First-principles data

BaLa$_2$O$_4$ in Cmcm / MACE-MPA-0 (machine-learned potential) / E$_{form}$ -3.30 eV per atom
La$_2$PO$_2$ in I4/mmm / GGA-PBEsol / E$_{form}$ -2.65 eV per atom
Sc$_2$MnRh$_3$ in P-3m1 / GGA-PBEsol / E$_{form}$ -0.71 eV per atom
Cd3S2Se in C2/c / PET-OMAD-S (machine-learned potential) / E$_{form}$ -0.51 eV per atom
BaCoNi3O8 in R-3m / r²SCAN / E$_{form}$ -1.45 eV per atom
SrInB$_2$O$_6$ in R-3 / GGA-PBEsol / E$_{form}$ -2.28 eV per atom
PdCu2Ag in P4/mmm / r²SCAN / E$_{form}$ -0.04 eV per atom
RuFeP$_2$ in P2$_1$/m / GGA-PBEsol / E$_{form}$ -0.69 eV per atom
Ru$_3$Ge$_4$ in C2/m / MACE-MPA-0 (machine-learned potential) / E$_{form}$ -0.11 eV per atom
Hf$_2$TaTe$_6$ in C2/m / r2SCAN+D3(BJ) / E$_{form}$ -0.75 eV per atom
HfPt$_2$S$_6$ in C2/m / MACE-MPA-0+D3(BJ) (machine-learned potential) / E$_{form}$ -0.80 eV per atom
Cr$_3$Fe$_3$Ge$_2$ in R32 / PET-OMat-S (machine-learned potential) / E$_{form}$ 0.01 eV per atom